Formula  Symmetry  Case  Theory  Remark  Result
tetragonal ordered Sr0.5Ca0.5CrO4  I-4m2, no. 119  neutral vacant O site (site 2 of 2), simulation box of 36 atoms  r2SCAN+rVV10  -  total magnetization of the cell 2 Bohr magnetons; largest local magnetic moment (spin contribution) 1.403 Bohr magnetons
monoclinic AgGaSeS  Pc, no. 7  -  hybrid DFT (HSE06)  -  harmonic mean of the directional hole effective masses 0.439 m_0; ΔE_mix vs. Pna21 AgGaS2 and Pna21 AgGaSe2 4.519 meV/atom
MgLa3In12  P4/mmm  neutral In vacancy (site 4 of 5), 32-atom cell, from the pure elements  hybrid DFT (HSE06)  doubtful: it includes the strain energy of another functional's geometry  formation energy 1.4 eV
(010) monoclinic VHf2NbC4 surface  C2/m, no. 12  7.9 Å thick film  GAM  doubtful: it includes the strain energy of another functional's geometry  specific surface energy 2.8 J m⁻²
cubic MgTiIrGa  F-43m, no. 216  Ti-site Ta, site fraction 1/16  r2SCAN+rVV10  -  substitution energy E_sub 1.7 eV
Ba2Pt4Cu5Au  Cmmm  -  DFT (r2SCAN)  -  average volume per atom 18 Å³ per atom
rhombohedral In4Al2P3As3  R3, no. 146  -  DFT (r2SCAN)  -  length of lattice vector a 7.141 Å; unit-cell parameter c 20.44 Å
orthorhombic Rh3Pt13  Amm2, no. 38  neutral vacant Pt site (site 2 of 7), in the rhodium-rich limit, using a cell of 32 atoms  DFT (LDA)  doubtful: it includes the strain energy of another functional's geometry  formation energy 1.6 eV